First-principles data

DFT-PBEsol run on Li2AgCl3 [Immm], (010) surface, 10.5 Å film finished: γ_surf = 0.2 J/m2
WC run on Cs4FN(010) [C2/m], 9.0 Å slab (remark: doubtful: it includes the strain energy of another functional's geometry) finished: γ_surf = 0.2 J/m2